{"formula": "La2Ag2O2SeS", "sg": "P4mm, tetragonal", "xc": "r²SCAN+SOC", "spin-orbit-induced spin splitting in the valence band [meV]": 0.00, "conduction-band spin splitting Δc [meV]": 0.00, "conduction band spin splitting parameter αc [eV Å]": 0.10}